Simulation summary

When Nb5Fe3 in Im-3m, No. 229 is calculated with DFT-r2SCAN, the E_f is 0.08 eV per atom.

We ran r²SCAN+U on LaMnAlO4 in P1, No. 1 (remark: the magnetic order is undecided) and found that its net magnetization is 0.08 μB per atom.

When the (107) face of Ni4Pd in I4/mmm, No. 139 is calculated with r²SCAN+rVV10, the work function Φ is 4.79 eV.

We ran DFT-r2SCAN on Zr16N15 in Im-3m, No. 229 and found that its volume is 12.4 Å³/atom.

We ran DFT-r2SCAN on Nb2MnPd in I4/mmm, No. 139 and found that its E_f is 0.08 eV per atom.

We ran DFT-HSE06 on Cu2MoO5 in C2/m, No. 12 and found that its calculated direct band gap is 3.16 eV.

We ran r²SCAN+rVV10 on MgHgSe2 in Pmn21 and found that its net magnetization is 0.00 μB per atom.

We ran r²SCAN+rVV10 on GaCl2F in P-1, No. 2 and found that its ρ is 3.10 g/cm³.